With r²SCAN+rVV10, we obtain for the band of the antisymmetric Mo-Cl stretch of Cl bonded to Mo (one mode per cell) at the reacting site before the step O-MoCl4* + H2S → O-MoCl3(SH)* + HCl (earlier: MoCl5 binds at O-H and loses Cl as HCl) on alpha-cristobalite SiO2 (101) surface carrying 4.9 × 10¹⁴ single silanols/cm² (1.6 nm² cell) (remark: such values missed their lab check in r2SCAN+rVV10) a ν̃_harm of 429 cm⁻¹ and a harmonic band position after H → D exchange of 435 cm⁻¹.
With r²SCAN+rVV10, we obtain for the reaction Nb-O + H2S → Nb-SH + H-O of one molecule with one Nb-O bond in amorphous Nb2O5 (at one 1.83 Å bond picked for a low product, with the attacked Nb bonded to 5 O, and the leaving O to 2 Nb at an angle of 109° to the bond, at the transition state) (remark: a learned potential made the glass; the attacked bond doesn't fully break) an imaginary frequency ωi of the unstable mode in an otherwise rigid glass of 831 cm⁻¹, a d(Nb–O) between the attacked and leaving atoms of 1.92 Å, a Nb(attacked)–S(molecule) distance of 2.73 Å, a distance between the S of the molecule and the transferred H of 1.51 Å and an O(leaving)–H(transferred) distance of 1.35 Å.
With TASK, we obtain for an O-vacancy defect close to the Al2O3-on-GaAs(001) interface (GaAs termination: As) (1.8 Å into the amorphous Al2O3 from interface 1, the upper As-terminated (001) face of GaAs against Al2O3, at a site bonded to 3 Al) (remark: one site in one model; the glass itself may hold the carrier; the same calculation in HSE06 missed its lab check) an ε(0/-2) − E_VBM, GaAs of 1.44 eV.
Calculations on nitrogen-substituted Hf0.5Zr0.5O2 in the antipolar orthorhombic Pbca structure (3.12% of anion sites substituted, compensating vacancies on 1.56% of oxygen sites) (clamped to the polar phase's (001) plane at 0% biaxial strain, in its own lowest orientation, one quasi-random Hf16Zr16O61N2 cell) with r²SCAN (remark: not checked against measurements) yield a total energy relative to the ferroelectric orthorhombic (Pca2_1) film of -8.8 meV per formula unit.
With r²SCAN+rVV10//rev-vdW-DF2, we obtain for the reaction Pt(CH2)(CH3)2(Cp)* → Pt(CH3)2(Cp)* + CH2* on Pt(111) (remark: this method puts whole depositions too far uphill; an adsorbate's ring lies on the surface, and has nearly left its metal) a reaction energy at infinite separation of the adsorbed species of -0.60 eV.
Calculations on the adsorbed product of the step Si-H* + ZrCl4 → Si-ZrCl3* + HCl on Si0.5Ge0.5(100)-(2×1), with one H on each dimer atom (coverage 0.82 per nm²) with r²SCAN on r²SCAN+rVV10 geometries (remark: one random arrangement of the alloy; the product may have lower forms) yield an adsorption-induced vacuum level shift ΔE_vac (relative to the surface without adsorbate) of 0.16 eV.
Calculations on the vacancy–H complex (V_Al–H_i) in theta-aluminum(III) oxide (charge 0, spin 1, on the Al site with 4 O at a mean 1.77 Å, about C1 symmetry, nucleus: Al with 4 O at 1.75 to 1.80 Å, 3.4 Å from the atom with the most spin) with HSE06 yield a ²⁷Al quadrupolar coupling constant of -8.04 MHz, an asymmetry parameter of the electric-field-gradient (EFG) tensor of 0.31, a spin-up minus spin-down electron count in the atom's Voronoi cell of -0.003 electrons, a s-orbital spin population in the atom's PAW sphere of -0.002 electrons, an integrated p spin density inside the atomic PAW sphere of -0.003 electrons and a d-orbital spin population in the atom's PAW sphere of 0.001 electrons.
With rev-vdW-DF2, we obtain for a single P adatom on uncoated RuAl(110) a nearest-neighbour distance to Ru at the saddle point for the most facile hop of 2.21 Å, a height h at the TS of the most favorable hop, above the top atom of the clean surface of 1.77 Å, a q_Bader at the saddle point of the easiest hop of -0.63 e and an abs(μ_spin) on the adatom (Hirshfeld, easiest-hop saddle) of 0.00 μB.
With B3LYP-D4/C-PCM, we obtain for the second intermediate in the aqueous cleavage of the B-O bond of B(OH)F-OSi(OH)3 (a cluster model of borosilicate glass) by HF2⁻ with NH4⁺ (3 further explicit waters, etchant at 1 mol/L, its parts already together, associative path; at this point: adduct) a B–O distance to the leaving group of 1.559 Å.
Calculations on F replacing O in bixbyite yttrium sesquioxide (net spin 1 μB at charge 0 and 0 μB at charge -1, in a metastable form at charge -1) with DD-r²SCAN (remark: a lower electronic state was found; the host also self-traps holes; such values missed their lab check) yield a PL FWHM (0 K, hole capture, initial charge -1) of 0.50 eV.
Calculations on the In–Cr complex (In_Si–Cr_i) in elemental silicon (charge +1, spin 2, about Cs symmetry, nucleus: Si with 3 Si at 2.34 to 2.36 Å, 1 In at 2.67 Å and 1 Cr at 2.71 Å, 2.71 Å from the atom with the most spin, mean of 2 alike) with HSE06 (remark: the isotropic part lacks core polarization) yield a weakest principal silicon-29 hyperfine coupling of 5.28 MHz, a ²⁹Si hyperfine parameter A2 (principal values ordered by magnitude) of 8.58 MHz and a largest-magnitude principal value of the ²⁹Si hyperfine tensor of 15.8 MHz.
Calculations on an N dangling bond (backed by two Si) with added H near the interface of SiO2 on Si3N4 (model 2) (1.6 Å into the amorphous Si3N4 from interface 2) with TASK (remark: one site in one model; one charge is only metastable; the glass itself may hold the carrier; a lower structure may be missing; the carrier is trapped on other atoms nearby; the same calculation in HSE06 missed its lab check) yield a +1/0 trap level above the valence band edge of amorphous Si3N4 of -0.53 eV.
With HSE06//r²SCAN+rVV10, we obtain for the removal of one surface atom as AsCl3(g) on Cl-covered GaAs(110) at a coverage of 8.9 Cl atoms/nm², starting from the clean surface (1.35 nm² cell) (remark: not checked against measurements; a rebuilt layer, which a real surface needn't reach; an upper bound) a lowest removal energy found among the sites, with any ligands supplied by the surface of 2.33 eV.
With HSE06 on r²SCAN+rVV10 geometries, we obtain for polar orthorhombic (Pca21) HfO2 with Mg on 6.25% of the cation sites and W on 6.25% of the cation sites (stress-free, one quasi-random Hf28Mg2W2O64 cell, uniform polarization reversal through the tetragonal structure) (remark: not checked against measurements; the tetragonal structure is distorted) a polarisation switching barrier of 55.6 meV per formula unit.
Calculations on the reaction Si-N + HCl → Si-Cl + H-N of one molecule with one Si-N bond in amorphous-phase Si4O5N2 (at one 1.73 Å bond picked as typical, with the attacked Si bonded to 2 O and 2 N, and the leaving N to 3 Si at angles of 123° and 125° to the bond) with r²SCAN+rVV10 (remark: this method missed its lab check on reaction energies; a learned potential made the glass; the attacked bond doesn't fully break) yield a Gibbs free energy of reaction at 25 °C with each gas at 1 bar of 0.92 eV, a Gibbs free energy of reaction at 400 °C with each gas at 1 bar of 1.52 eV and a Gibbs free energy of reaction at 900 °C with each gas at 1 bar of 2.31 eV.
Calculations on the 12 Zn atoms in a-In-Zn-O (cation ratio In:Zn = 5:1) (defect-free, quenched sample 5) with HSE06 on r²SCAN geometries (remark: such values missed their lab check; a learned potential made the glass) yield an average magnitude of the ⁶⁷Zn quadrupole coupling constant C_Q over all Zn atoms of 19.9 MHz, a ⟨abs(C_Q)⟩ of ⁶⁷Zn over the 9 sites with 4 Zn–O bonds each of 21.4 MHz and a ⟨abs(C_Q)⟩ of ⁶⁷Zn over the 3 sites with 5 Zn–O bonds each of 15.4 MHz.
With r²SCAN, we obtain for antipolar orthorhombic (Pbca) HfO2 with La on 6.25% of the cation sites and Ta on 6.25% of the cation sites (clamped to the polar phase's (001) plane at -2% biaxial strain, in its own lowest orientation, one quasi-random Hf28La2Ta2O64 cell) (remark: not checked against measurements) a total energy relative to the ferroelectric orthorhombic (Pca2_1) film of -41.9 meV per formula unit.
With r²SCAN+rVV10 on r²SCAN geometries, we obtain for brittle cleavage parallel to the (001) crystallographic plane of palladium monosilicide (Pnma, orthorhombic) (MnP-type structure, axes b < a < c, cut between atomic planes 0.89 Å apart, with Si outermost on both sides) (remark: not checked against measurements) a relaxed cleavage energy (sum over both faces, 1×1 cell) of 3.94 J/m2, an unrelaxed cleavage energy (total for both faces) of 4.16 J/m2 and a peak cohesive stress in unrelaxed cleavage, approximated by the stress at r2SCAN's peak-stress opening of 25.4 GPa.
With r²SCAN molecular dynamics, we obtain for the recoil ejection of N from the surface of initially bare Cu(110), then modified (added N: 5.6 per nm²) (kick along the outward normal to the N atom, which has 4 N-Cu bonds to the surface and is outermost, 0.72 nm² cell at 0 K, one trajectory after a recoil of 5.747 eV) a local magnetic moment in the atomic spheres of the N at 6.21 fs of 0.00 μB, a local magnetic moment in the atomic spheres of the N at 13.36 fs of 0.72 μB, a local magnetic moment in the atomic spheres of the N at 21 fs of 1.15 μB, a local magnetic moment in the atomic spheres of the N at 34.05 fs of 1.64 μB, a local magnetic moment in the atomic spheres of the N at 50.71 fs of 1.78 μB and a local magnetic moment in the atomic spheres of the N at 73.17 fs of 1.86 μB.
Calculations on the gas-phase dissociative electron attachment e⁻ + InCl2(iPr-amd) → InCl2 + iPr-amd⁻ (iPr-amd: N,N'-diisopropylacetamidinato) with r²SCAN-D4//ωB97X-D3(BJ) (remark: not checked against measurements) yield an Eth (thermochemical, 0 K) of 1.63 eV.
With r²SCAN on r²SCAN+rVV10 geometries, we obtain for a Cl atom (bonded to Cl, and to Hf of the surface; accepting an H bond from O) of intact adsorbed Cl2 on hydroxylated monoclinic HfO2(001), with 7.6 bridging OH per nm² (coverage 0.95 per nm²) (remark: less sure, as electrons probably drifted into a level that the hole pulls down) a Bader atomic charge q(Cl) in the core-hole final state, hole charge counted of 0.33 e and a Bader electrons gained by the adsorbate upon core-hole creation (overestimates the charge transfer) of 0.41.
Calculations on Br-doped ZnTe (F-43m, 5.6×10²⁰ cm⁻³, 3.12% of Te sites substituted) (periodic array of neutral dopants, at the undoped r2SCAN+rVV10 lattice, no spin-orbit coupling) with r²SCAN (remark: not checked against measurements) yield a L-valley energy relative to the conduction band minimum in the undoped host of 0.355 eV and a change in L-valley energy upon doping, measured from the conduction band edge of 0.169 eV.
With r²SCAN+rVV10, we obtain for the reaction Si-CH3 + HBr → Si-Br + CH4 of one molecule with one Si-CH3 bond in non-crystalline SiC hydrogenated to 42 at.% H (cell formula Si40C44H60) (at one 1.86 Å bond picked as typical, with the attacked Si bonded to 4 C, and the leaving C to 3 H and 1 Si at angles of 107°, 113° and 114° to the bond, before the molecule comes) (remark: the glass is a bond-switching model) a Bader atomic charge Q of the attacked silicon centre of 2.75 e and a q_Bader(leaving C) of -0.76 e.
With DD-PBE0 on HSE06 geometries, we obtain for the F–Sr complex (F_O–Sr_Zr) in baddeleyite (zirconium(IV) oxide) (charge 0, spin 1/2, on the O site with 3 Zr at a mean 2.09 Å, about C1 symmetry, nucleus: Sr with 1 F at 2.30 Å and 6 O at 2.32 to 2.48 Å, part of the defect, 2.38 Å from the atom with the most spin) (remark: this charge is never the stable one; the isotropic part lacks core polarization) an a_iso(⁸⁷Sr) of -16.9 MHz and a dipolar hyperfine coupling constant T of ⁸⁷Sr (A∥ = a_iso + 2T) of -5.32 MHz.
Calculations on an O atom (bonded to 2 In and 2 Zn; 3.13 Å from the defect) at an O vacancy holding two H (charge 0; as two H on metals; the missing O was bonded to 1 In and 3 Zn; nearest metals Zn at 1.9 Å, Zn at 2.0 Å, In at 2.1 Å, Zn at 2.7 Å and Zn at 2.9 Å) in a-In-Zn-O (cation ratio In:Zn = 1:2) with r²SCAN (remark: such values missed their lab check; a learned potential made the glass) yield a ¹⁷O C_Q of 3.07 MHz and an EFG tensor asymmetry of 0.19.
Calculations on the reaction Ru(CH3)Cp(CO)2* → Ru(cyclo[CCHCHCHCH])(CH3)(CO)2* + H* on Ru(0001) precovered with 1.9 (Cp) per nm² (1.59 nm² cell) with rev-vdW-DF2 (remark: this method missed its lab check on clean surfaces' barriers; the clean surface's value is doubtful) yield a ΔETS relative to the clean surface (gas-phase reference for both) of 0.06 eV.
With r²SCAN, we obtain for the Ge–Zn complex (Ge_Ga–Zn_Ga) in gallium mononitride (charge 0, atom: Ge with 4 N at 1.85 to 1.89 Å, part of the defect) a ground-state partial charge on germanium from Bader analysis of 2.03 e.
Calculations on the reaction C2H5* → H* + C2H4(g) (β-hydride elimination; the group's β H atom goes to a surface Al atom that is two bonds from its site) at two neighbouring top atoms (Al-C2H5 and Al-H) on H-terminated AlN(0001) apart from the reaction site (H on three top atoms in four, 1.00 nm² cell) with ωB97M-V//r²SCAN+rVV10 (remark: not checked against measurements) yield a ΔE‡ of 0.95 eV, an energy barrier of the reverse surface reaction, from adsorbed products of 0.02 eV and an overall kinetic barrier for reaction and desorption (largest cumulative climb between any state and a later one) of 2.09 eV.
With rev-vdW-DF2, we obtain for the reaction CHCHCCHCH* → CHCHCCH* + CH* on Ir(100) (remark: not checked against measurements) a reaction energy at infinite separation of the adsorbed species of -0.13 eV.
With HSE06 on r²SCAN geometries, we obtain for interstitial Li at the In core of the 30° Shockley partial in InP (F-43m) (Burgers vector 1/6⟨112⟩, line along ⟨110⟩, glide plane (111), core structure: glide set, with its core atoms paired along the line, one defect per 16.7 Å of line) (remark: the same calculation in r2SCAN missed its lab check in Si; includes the potential of a charged line, which depends on the cell) a dislocation binding energy of the defect with charge +1, positive if attractive of 0.33 eV.
With HISS, we obtain for a vacant O site near the interface of the Hf0.5Zr0.5O2/SiO2 stack on the (001) face of Si (0.1 Å into the amorphous Hf0.5Zr0.5O2 from interface 2, the first interface of SiO2 with Hf0.5Zr0.5O2) (remark: one site in one model; the defect moves or rebonds away from this site; includes a wider rearrangement of the stack; a lower state of another sort isn't counted; a lower structure may be missing; the same calculation in HSE06 missed its lab check) a defect level (+2/0) above EV of silicon of 1.02 eV.
Calculations on the surface step Al(CH3O)Cl* → AlCl* + CH3O* on Al-terminated ZrAl3(110) with the D0₂₃ structure with optB88-vdW//rev-vdW-DF2 (remark: this method puts whole depositions too far uphill) yield a reaction energy at infinite separation of the adsorbed species of 0.39 eV.